The etch step (*O)SiF3 + COF2(g) → *OCOF + SiF4(g) (COF2 breaking the last Si-O back bond; once the site has reacted with 2 HF) on a-SiO2 with 4.1 surface OH sites per nm² (Si site with initial Si-F bond lengths of 1.56, 1.57 and 1.57 Å and Si-O of 1.60 Å, cleavage of the 1.60 Å bond, 1.45 nm² surface cell) was studied in r2SCAN+rVV10 (remark: one patch of a glass that a learned potential made; one site of one small amorphous model; the surface is metastable, as it has a lower form), where its computed electronic gap of the starting thin slab model, counting surface states equals 6.43 eV, its computed thin-slab energy gap at the reaction saddle point, taking surface states into account equals 6.21 eV and its computed thin-slab E_gap incl. surface states after reaction and desorption of any volatile product equals 6.27 eV.